HfCoGa [P-62m] by DFT-PBEsol -> N(E) within ~0.2 eV of EF 0.692 states/eV per atom
scandium monosulphide, (001)-oriented slab, approximately 8 Å thick, with In on the outermost Sc sites by DFT-PBEsol -> N(E) within ~0.2 eV of EF 0.923 states/eV per atom
D019 Ti3In [P63/mmc] by DFT (LDA) (remark: doubtful) -> N(E) within ~0.2 eV of EF 0.869 states/eV per atom
MoFe2B4(001) surface [Immm], 12.5 Å thick layer by DFT (r2SCAN) -> N(E) within ~0.2 eV of EF 0.358 states/eV per atom, spin polarization around the Fermi energy -39.85 %, maximum local spin moment 2.112 μ_B